DFT results

Compound & System & Method & Remark & Thermochemical threshold energy at 0 K [eV] \\
\hline
dissociative electron attachment to gas-phase ZrF$_{3}$Cl yielding ZrF$_{2}$Cl⁻ + F & - & ωB97M-V//ωB97X-D3(BJ) & not checked against measurements & 5.47 \\
the gas-phase dissociative electron attachment e⁻ + InMe3(NCMe) → InMe2(NCMe)⁻ (as loosely held pieces) + CH3 & NCMe: acetonitrile & ωB97M-V//ωB97X-D3(BJ) & not checked against measurements & 1.55 \\
gas-phase DI process e⁻ + Nb(NH$_{2}$)$_{4}$ → 2e⁻ + Nb(NH$_{2}$)$_{3}$⁺ + NH$_{2}$ & - & PBE0-D3(BJ)//ωB97X-D3(BJ) & not checked against measurements & 9.60 \\
gas-phase dissociative ionization e⁻ + AlMe2(OSiH3) → AlMe(OSiH3) + CH3⁺ + 2 e⁻ & - & r2SCAN-D4//ωB97X-D3(BJ) & not checked against measurements & 13.40 \\